Computed values

* In2O3 in the amorphous phase, O vacancy with one H 3.3 Å away (charge 0; as H on metal; the missing O was bonded to 3 In; the metals nearest to the vacant site are In at 1.6 Å, In at 2.1 Å, In at 2.4 Å, In at 3.1 Å and In at 3.8 Å): DFT-r2SCAN (remark: not checked against measurements; a learned potential made the glass; this form is never the stable one in HSE06) RMS field spread σ_B of the whole In, Ga and H EPR hyperfine pattern about its center of gravity 210.9 mT, residual In, Ga and H hyperfine-induced ESR width without the dominant nucleus (SD of the full spectrum about its centre) 132.0 mT, spin participation ratio (as a fraction of a cell of about 180 atoms) 0.063
* amorphous InGaZnO4 generated with a cooling rate of 270 K/ps, O vacancy holding one H (charge 0; as H on metal; the missing O was bonded to 1 In and 2 Ga; nearest metals Ga at 1.7 Å, Ga at 1.7 Å, Zn at 2.9 Å, In at 3.4 Å and Zn at 3.5 Å): HSE06 on r2SCAN geometries (remark: not checked against measurements; a learned potential made the glass; this form is never the stable one in HSE06) RMS field spread σ_B of the whole In, Ga and H EPR hyperfine pattern about its center of gravity 413.6 mT, residual In, Ga and H hyperfine-induced ESR width without the dominant nucleus (SD of the full spectrum about its centre) 9.7 mT, spin participation ratio (as a fraction of a cell of about 170 atoms) 0.037
* amorphous In-Ga oxide (In:Ga = 2:1), O vacancy with one H 2.7 Å away (charge 0; as H on metal; the missing O was bonded to 2 In and 2 Ga; the metals nearest to the vacant site are In at 1.9 Å, Ga at 2.1 Å, In at 2.2 Å, Ga at 2.5 Å and Ga at 3.6 Å): LAK on r2SCAN geometries (remark: not checked against measurements; a learned potential made the glass; this form is never the stable one in HSE06) RMS field spread σ_B of the whole In, Ga and H EPR hyperfine pattern about its center of gravity 304.0 mT, residual In, Ga and H hyperfine-induced ESR width without the dominant nucleus (SD of the full spectrum about its centre) 26.0 mT, spin participation ratio (as a fraction of a cell of about 180 atoms) 0.048
* amorphous In-Zn mixed oxide with a molar In-to-Zn ratio of 1:5, O vacancy holding one H (charge 0; as H on metal; the missing O was bonded to 1 In and 3 Zn; nearest metals Zn at 1.7 Å, Zn at 2.0 Å, Zn at 2.2 Å, In at 2.7 Å and Zn at 3.2 Å): HSE06 on r2SCAN geometries (remark: not checked against measurements; a learned potential made the glass) RMS field spread σ_B of the whole In, Ga and H EPR hyperfine pattern about its center of gravity 5.9 mT, residual In, Ga and H hyperfine-induced ESR width without the dominant nucleus (SD of the full spectrum about its centre) 2.3 mT, spin participation ratio (as a fraction of a cell of about 150 atoms) 0.057
* a-InGaZnO (In:Ga:Zn = 1:2:1), O vacancy holding one H (charge 0; with one electron trapped on metals): DFT-r2SCAN (remark: not checked against measurements; a learned potential made the glass; such forms are almost never the stable ones; some sites may ionize in a larger cell; some sites have a separate and much higher structure than the next lower charge's) site-averaged root-mean-square width of the overall ESR hyperfine envelope from In, Ga and H nuclei (21 sites) 307.3 mT, total In, Ga and H hyperfine broadening of the ESR signal (1σ), lowest of 21 sites 58.0 mT, maximum standard deviation of the full EPR spectrum due to In, Ga and H hyperfine coupling among 21 sites 832.0 mT, 1σ spread over 21 sites in the rms width of the full EPR spectrum due to In, Ga and H hyperfine splittings 232.8 mT
* amorphous Ga-Zn mixed oxide with a molar Ga-to-Zn ratio of 1:5, O vacancy (charge +1): DFT-r2SCAN (remark: not checked against measurements; a learned potential made the glass; such forms are almost never the stable ones; some sites may ionize in a larger cell; some sites aren't minima in HSE06; some sites have a separate and much higher structure than the next lower charge's) site-averaged root-mean-square width of the overall ESR hyperfine envelope from In, Ga and H nuclei (31 sites) 31.0 mT, total In, Ga and H hyperfine broadening of the ESR signal (1σ), lowest of 31 sites 0.2 mT, maximum standard deviation of the full EPR spectrum due to In, Ga and H hyperfine coupling among 31 sites 80.8 mT, 1σ spread over 31 sites in the rms width of the full EPR spectrum due to In, Ga and H hyperfine splittings 30.3 mT
* amorphous Ga-Zn mixed oxide with a molar Ga-to-Zn ratio of 5:1, O vacancy holding one H (charge 0; as H on metal; the missing O was bonded to 3 Ga; nearest metals Ga at 1.8 Å, Ga at 1.9 Å, Ga at 2.5 Å, Ga at 3.0 Å and Zn at 3.0 Å): DFT-r2SCAN (remark: not checked against measurements; a learned potential made the glass; this form is never the stable one in HSE06) RMS field spread σ_B of the whole In, Ga and H EPR hyperfine pattern about its center of gravity 64.2 mT, residual In, Ga and H hyperfine-induced ESR width without the dominant nucleus (SD of the full spectrum about its centre) 24.1 mT, spin participation ratio (as a fraction of a cell of about 170 atoms) 0.042
* amorphous In-Ga oxide (In:Ga = 1:1), O vacancy holding one H (charge 0; as H on metal; the missing O was bonded to 1 In and 2 Ga; nearest metals Ga at 2.0 Å, Ga at 2.3 Å, In at 2.4 Å, In at 2.7 Å and In at 3.5 Å): LAK on r2SCAN geometries (remark: not checked against measurements; a learned potential made the glass; this form is never the stable one in HSE06) RMS field spread σ_B of the whole In, Ga and H EPR hyperfine pattern about its center of gravity 281.0 mT, residual In, Ga and H hyperfine-induced ESR width without the dominant nucleus (SD of the full spectrum about its centre) 28.1 mT, spin participation ratio (as a fraction of a cell of about 180 atoms) 0.043